Computed values

DFT (r2SCAN) gives B27 CuY an ε2^inter(0.5 eV) of 73, an ε2^inter(0.75 eV) of 56, an ε2^inter(1 eV) of 38, an ε2^inter(1.25 eV) of 30, an ε2^inter(1.5 eV) of 25 and an ε2^inter(2 eV) of 13. r²SCAN+rVV10 gives BiIrBa2N [P4/mmm, #123] a Ba-site Vzz of 12.4 ×10²¹ V/m², a Ba quadrupolar asymmetry parameter ηQ of 0.34, an absolute value of eQV_zz/h at the barium nucleus of 70.8 MHz, a maximum barium nuclear quadrupole resonance (NQR) frequency of 36.1 MHz, a Bi-site Vzz of 94.0 ×10²¹ V/m² and a Bi quadrupolar asymmetry parameter ηQ of 0.00. DFT (r2SCAN) gives Ti2ScBa3O9 [P-3m1, #164] a net magnetization of 0.058 T and a spin polarization of the density of states at the Fermi level of -96 %. r²SCAN+U gives NiKFr2F6 [I4/mmm, #139] a net magnetization of 0.063 T. DFT (r2SCAN) predicts that GaZn7Ba2 [P-4m2, #115] has a density ρ of 6.06 g/cm^3. DFT (r2SCAN) predicts that GaZn4Ag3Sr2 [P-4m2, #115] has an ε2^inter(0.5 eV) of 96, an ε2^inter(0.75 eV) of 50, an ε2^inter(1 eV) of 44, an ε2^inter(1.25 eV) of 34, an ε2^inter(1.5 eV) of 23 and an ε2^inter(2 eV) of 15. DFT (r2SCAN) gives Pd4MgSc3 [R-3m, #166] a volume-normalized absorption cross section of a small nanosphere in water (400–700 nm) of 33 μm²/μm³ and a volume-normalized absorption cross section of a small nanosphere in water (700–1350 nm) of 4.8 μm²/μm³. r²SCAN+rVV10 predicts that Sn2Sr3As4 [C2/c, #15] has a Sn 5s orbital occupancy per atom of 1.3, an occupied Sn 5s band centre relative to the VBM of -8.00 eV, a Sn 5p orbital occupancy per atom of 2.5, an As 4s orbital occupancy per atom of 1.7, an occupied As 4s band centre relative to the VBM of -10.15 eV and an As 4p orbital occupancy per atom of 4.3. DFT (r2SCAN) gives Ir3Sr2Ge [R-3m, #166] an ε2^inter(0.5 eV) of 67, an ε2^inter(0.75 eV) of 71, an ε2^inter(1 eV) of 50, an ε2^inter(1.25 eV) of 37, an ε2^inter(1.5 eV) of 32 and an ε2^inter(2 eV) of 22. DFT (r2SCAN) gives Nb2AcK3O8 [P-3m1, #164] a convex hull distance ΔE_hull of 62 meV atom⁻¹, a cohesive energy of the solid of 5.76 eV/atom, a density ρ of 3.99 g/cm^3 and a formation energy per atom including spin-orbit coupling of -2.781 eV/atom. DFT (r2SCAN) gives Zr2CoNi [Amm2] a shear modulus G of 31.1 GPa, an E of 86.8 GPa, a Poisson's ratio of 0.40, a density ρ of 7.60 g/cm^3, a bulk modulus of 137 GPa and a universal elastic anisotropy (AU) of 5.4. DFT (r2SCAN) gives Zn3Mg6Ca2 [P-62m, #189] a first-neighbor distance r(Mg–Zn) of 2.68 angstrom and a first-neighbor distance r(Ca–Mg) of 3.40 angstrom. r²SCAN+rVV10 gives CdLiFrTe2 [I-4m2, #119] a theoretical VBM–CBM gap of 1.93 eV. DFT (r2SCAN) gives Sr3Mg7Au4 [C2/m] a density of states at the Fermi level with spin-orbit coupling of 0.52 per eV per atom. r²SCAN+rVV10 predicts that NbSr3As4 [Pnma, #62] has a formation energy per atom of -1.09 eV/atom. DFT (r2SCAN) gives Al4Ga2NiY [P4/mmm, #123] an absolute value of eQV_zz/h at the aluminum nucleus of 7.36 MHz and a maximum aluminum nuclear quadrupole resonance (NQR) frequency of 2.08 MHz.